Calculated properties

compound  space group  method  result
NiPd2Au  P4/mmm  r²SCAN  first-neighbor distance r(Ni–Au) 2.74 Å; nearest-neighbour Pd–Pd distance 2.74 Å
TlCmW2O8  C2/c  r²SCAN  first-neighbor distance r(W–O) 1.78 Å; closest curium–oxygen separation 2.36 Å; first-neighbor distance r(Tl–O) 2.84 Å
BaPtZn3  Imma  r²SCAN  first-neighbor distance r(Pt–Zn) 2.48 Å; first-neighbor distance r(Ba–Zn) 3.48 Å
Ti4Zn3Sn  Pmma  r²SCAN  nearest-neighbour Ti–Ti distance 2.72 Å; first-neighbor distance r(Ti–Zn) 2.81 Å; nearest-neighbour Zn–Zn distance 2.81 Å; first-neighbor distance r(Zn–Sn) 2.87 Å
ZnBeSi2O6  Ibam  r²SCAN  first-neighbor distance r(Si–O) 1.62 Å; first-neighbor distance r(Be–O) 1.63 Å; first-neighbor distance r(Zn–O) 1.96 Å
Rb3Pm2TmTe6  C2/m  r²SCAN+rVV10  first-neighbor distance r(Tm–Te) 3.07 Å; first-neighbor distance r(Pm–Te) 3.16 Å; first-neighbor distance r(Rb–Te) 3.59 Å
Tl3YNp2Se6  C2/m  r²SCAN+rVV10  first-neighbor distance r(Y–Se) 2.87 Å; first-neighbor distance r(Np–Se) 2.93 Å; first-neighbor distance r(Tl–Se) 3.29 Å
CaYSi2  Amm2  r²SCAN  nearest-neighbour Si–Si distance 2.46 Å; first-neighbor distance r(Y–Si) 3.00 Å; first-neighbor distance r(Ca–Si) 3.02 Å
Sr2Rh2Cd  Immm  r²SCAN  nearest-neighbour Rh–Rh distance 2.62 Å; first-neighbor distance r(Rh–Cd) 2.77 Å; first-neighbor distance r(Sr–Rh) 3.17 Å
ScCd7  Cmcm  r²SCAN  nearest-neighbour Cd–Cd distance 2.92 Å; first-neighbor distance r(Sc–Cd) 3.12 Å
Fr2SnO3  Cmcm  r²SCAN  first-neighbor distance r(Sn–O) 1.95 Å; first-neighbor distance r(Fr–O) 3.19 Å
MgFe3Cr8O16  P-4m2  r²SCAN+U  first-neighbor distance r(Mg–O) 1.97 Å; first-neighbor distance r(Cr–O) 1.99 Å; first-neighbor distance r(Fe–O) 2.00 Å
CsPb  I41/acd  r²SCAN  nearest-neighbour Pb–Pb distance 3.10 Å; first-neighbor distance r(Cs–Pb) 4.04 Å
Pd3Ag  I4/mmm  r²SCAN  first-neighbor distance r(Pd–Ag) 2.78 Å; nearest-neighbour Pd–Pd distance 2.78 Å
MgSO3  Pnma  r²SCAN  first-neighbor distance r(S–O) 1.49 Å; first-neighbor distance r(Mg–O) 2.01 Å
BaCuTiS3  Cmcm  r²SCAN  first-neighbor distance r(Cu–S) 2.28 Å; first-neighbor distance r(Ti–S) 2.53 Å; first-neighbor distance r(Ba–S) 3.14 Å
PtAu8  I4/mmm  r²SCAN  first-neighbor distance r(Pt–Au) 2.82 Å; nearest-neighbour Au–Au distance 2.84 Å
Ni2PuO6  Pnnm  r²SCAN+U  first-neighbor distance r(Pu–O) 1.94 Å; first-neighbor distance r(Ni–O) 1.97 Å
Sc5Ir6Sn  Immm  r²SCAN  first-neighbor distance r(Sc–Ir) 2.77 Å; first-neighbor distance r(Ir–Sn) 2.80 Å
CaGeS2  Pmc21  r²SCAN  first-neighbor distance r(Ge–S) 2.30 Å; first-neighbor distance r(Ca–S) 2.85 Å
Li3ScI6  C2  r²SCAN+rVV10  first-neighbor distance r(Li–I) 2.89 Å; first-neighbor distance r(Sc–I) 2.89 Å
SrMg2In3  P63/mmc  r²SCAN  first-neighbor distance r(Mg–In) 3.05 Å; first-neighbor distance r(Sr–In) 3.38 Å
Sr3CaMg2  P4/mmm  r²SCAN  first-neighbor distance r(Sr–Mg) 3.62 Å; first-neighbor distance r(Sr–Ca) 4.12 Å
Gd3Au7Sn3  P63/m  r²SCAN  first-neighbor distance r(Au–Sn) 2.77 Å; first-neighbor distance r(Gd–Au) 2.98 Å
CsCoS2  C2/m  r²SCAN+rVV10  first-neighbor distance r(Co–S) 2.19 Å; first-neighbor distance r(Cs–S) 3.44 Å
YbZr4S8  R-3m  r²SCAN  first-neighbor distance r(Zr–S) 2.56 Å; first-neighbor distance r(Yb–S) 2.71 Å
Y2Mn4Ga3C3  C2  r²SCAN  first-neighbor distance r(Mn–C) 1.94 Å; first-neighbor distance r(Y–C) 2.38 Å; nearest-neighbour Ga–Ga distance 2.68 Å
Hf4Se5S  C2/m  r²SCAN  first-neighbor distance r(Hf–S) 2.48 Å; first-neighbor distance r(Hf–Se) 2.64 Å
Ta4NbSn  C2/m  r²SCAN  nearest-neighbour Ta–Ta distance 2.85 Å; first-neighbor distance r(Ta–Nb) 2.86 Å; first-neighbor distance r(Ta–Sn) 2.93 Å
Tl2BaI4  Cmmm  r²SCAN+rVV10  first-neighbor distance r(Ba–I) 3.44 Å; first-neighbor distance r(Tl–I) 3.47 Å
Ba2Pd6InP  R-3m  r²SCAN  first-neighbor distance r(Pd–P) 2.34 Å; first-neighbor distance r(Pd–In) 2.67 Å; first-neighbor distance r(Ba–Pd) 3.38 Å
Y5Bi4Te  Immm  r²SCAN+rVV10  first-neighbor distance r(Y–Bi) 3.10 Å; first-neighbor distance r(Y–Te) 3.13 Å